Computed values

1. amorphous Si3N4, In on Si's site, mean over sites: r²SCAN (remark: the same calculation in HSE06 failed its lab check in oxides; a learned potential made the glass) acceptor ionization energy (0/1−) 0.31 eV, (1−/2−) CTL above the VBM 2.66 eV, (2−/3−) CTL above the VBM 2.79 eV, (1−/3−) CTL above the VBM 2.73 eV
2. a-InGaZnO4, tin substituting for indium, mean across sites: HSE (remark: this method failed its lab check; a learned potential made the glass; often metastable) (1+/1−) CTL above the VBM 3.14 eV, (1+/1−) CTL below the CBM -0.45 eV